We ran HSE06 ΔSCF on r2SCAN+rVV10 geometries on a C atom (in C2H5S; bonded to 3 H and C) of reacted EtSH (split into C2H5S (on Al) and H (on O)) on hydroxylated α-Al2O3(1-102), with 4.1 terminal OH and 4.1 bridging OH per nm² (coverage 0.82 per nm²) (remark: not checked against measurements; other products may be lower) and found that its core-level C 1s binding-energy shift (relative to C bonded to 3 H and C in gaseous EtSH) is -1.10 eV.
When the In_Ga–Fe_Ga center in α-gallium nitride (charge +1, spin 2, about Cs symmetry, nucleus: N with 1 Fe at 1.94 Å and 3 Ga at 1.98 to 1.99 Å, 1.94 Å from the atom with the most spin) is calculated with DD-PBE0 on HSE06 geometries, the isotropic ¹⁴N hyperfine coupling a is 5.05 MHz, the axial ¹⁴N hyperfine coupling b (A∥ = a + 2b) is -1.15 MHz, the quadrupole coupling eQVzz/h of ¹⁴N is 0.75 MHz and the net spin on the atom (in its Voronoi cell) is 0.103 electrons.
When the reaction N-H* + B(OiPr)3 → N-B(OiPr)2* + iPrOH (first ligand exchange) on β-phase Si3N4(0001) at coverages of 6.0 NH2 nm⁻² and 6.0 NH nm⁻² (1.50 nm² cell) is calculated with r2SCAN+rVV10, the highest occupied level of the slab (before the step, relative to vacuum) is -4.24 eV, the lowest unoccupied level of the slab (before the step, relative to vacuum) is -0.54 eV and the change in the cell's outward dipole (at the transition state, from the surface before the step) is -0.14 e Å.
When Si-Si bond cleavage in SiH2(SiH3)-SiH3 (a cluster model of silicon) by HF in aqueous solution (1 further explicit water, etchant at 1 mol/L, associative path) is calculated with r2SCAN-D4/SMD//B3LYP-D4 (remark: this method missed its lab check), the Gibbs energy barrier at 25 °C (largest rise from the reactants or any minimum reached first) is 149.6 kJ/mol and the log10 of the Eyring rate per bond in s⁻¹ (25 °C, 1 mol/L of etchant) is -13.4.